Simulation summary

According to r2SCAN, the 121Sb Mössbauer spectrum of SrPdCuSbAs in P4/nmm has an isomer shift against InSb (Sb) of 1.34 mm/s and a quadrupole coupling (Sb) of -0.41 mm/s.